Calculated properties

Within PBEsol, Ag2Zn2In2Se5S [P1] (remark: doubtful: it relaxed to a cell whose proportions differ from the given one's by over 8%) is found to have a v$_t$ (polycrystal) of 1.818 km s⁻¹ and a Debye temperature from elastic constants of 208.5 K. B$_3$AlP$_3$As [Pmm2] was studied in PBEsol, where its v$_t$ (polycrystal) equals 4.998 km s⁻¹ and its Debye temperature from elastic constants equals 684.8 K. Within PET-MAD-S 1.6 (machine-learned potential), K$_6$PbGeSe$_6$ [Cm] is found to have a v$_t$ (polycrystal) of 1.685 km s⁻¹ and a Debye temperature from elastic constants of 172.6 K. Ba2B2S5 [P1] was studied in PBEsol, where its v$_t$ (polycrystal) equals 1.712 km s⁻¹ and its Debye temperature from elastic constants equals 188.8 K. Sr$_2$PdO$_4$ [Cmmm] was studied in LDA, where its v$_t$ (polycrystal) equals 3.087 km s⁻¹ and its Debye temperature from elastic constants equals 408.1 K. Within PET-OMAD-S (machine-learned potential), Zr$_4$Nb$_3$VW$_4$ [P2/m] is found to have a v$_t$ (polycrystal) of 2.010 km s⁻¹ and a Debye temperature from elastic constants of 255.9 K. Within PBEsol, Sr$_2$HfSe$_4$ [Pbam] is found to have a v$_t$ (polycrystal) of 2.098 km s⁻¹ and a Debye temperature from elastic constants of 230.9 K. Within HSE06, Hf$_2$TiS$_3$ [P$\bar{6}$2c] is found to have a v$_t$ (polycrystal) of 3.517 km s⁻¹ and a Debye temperature from elastic constants of 457.3 K. Within Stillinger-Weber (force field), HgZn$_4$Te$_3$S$_2$ [P1] is found to have a v$_t$ (polycrystal) of 2.167 km s⁻¹ and a Debye temperature from elastic constants of 245.0 K. Ca$_2$La$_4$CoNi$_3$ [Cm] was studied in MACE-MPA-0 (machine-learned potential), where its v$_t$ (polycrystal) equals 1.589 km s⁻¹ and its Debye temperature from elastic constants equals 178.1 K. Within MACE-MPA-0 (machine-learned potential), NiPd2Pt3Sb6 [R-3] is found to have a v$_t$ (polycrystal) of 1.787 km s⁻¹ and a Debye temperature from elastic constants of 218.1 K. Sr$_4$PdPt$_3$As$_4$ [C2] was studied in MACE-MPA-0 (machine-learned potential), where its v$_t$ (polycrystal) equals 1.941 km s⁻¹ and its Debye temperature from elastic constants equals 224.6 K. Rb$_2$Li$_2$TeSe [Imma] was studied in PBEsol, where its v$_t$ (polycrystal) equals 1.804 km s⁻¹ and its Debye temperature from elastic constants equals 194.8 K. BAl$_4$Sb$_5$ [I$\bar{4}$] was studied in PBEsol, where its v$_t$ (polycrystal) equals 2.748 km s⁻¹ and its Debye temperature from elastic constants equals 305.0 K. Within HSE06, Ba$_3$MoO$_6$ [C2/m] is found to have a v$_t$ (polycrystal) of 1.929 km s⁻¹ and a Debye temperature from elastic constants of 253.9 K. Within PBEsol, Cd2Mg2SeS3 [C2] is found to have a v$_t$ (polycrystal) of 2.112 km s⁻¹ and a Debye temperature from elastic constants of 244.1 K.